DFT results

When VSiF8 (Pmna) is calculated with r2SCAN+U+rVV10, the net magnetic moment is 0.00 μB per atom.

We ran r²SCAN on CuAl6Ge2 (P-62m) and found that its net magnetic moment is 0.00 μB per atom.

We ran r²SCAN on NaGa4SiP3 (Cm) and found that its net magnetic moment is 0.00 μB per atom.

When CuSbTeSe (Pnma) is calculated with r2SCAN+rVV10, the net magnetic moment is 0.00 μB per atom.

When CrTiTaO6 (P42nm) is calculated with r²SCAN, the net magnetic moment is 0.00 μB per atom.

When Pd5Zn2In2 (P4/mmm) is calculated with r²SCAN, the net magnetic moment is 0.00 μB per atom.

When SrCa3ZnSi7 (P-6m2) is calculated with r²SCAN, the net magnetic moment is 0.00 μB per atom.

When A15 Ta3Sn is calculated with PBEsol, the net magnetic moment is 0.00 μB per atom.

We ran r²SCAN on ZrPdSn (F-43m) and found that its net magnetic moment is 0.00 μB per atom.

We ran r²SCAN on Ba4BiZr2SbO12 (R3) and found that its net magnetic moment is 0.00 μB per atom.

We ran r²SCAN on TaNbC2 (R-3m) and found that its net magnetic moment is 0.00 μB per atom.

When SrNi2Sb4 (I4/mmm) is calculated with r²SCAN, the net magnetic moment is 0.00 μB per atom.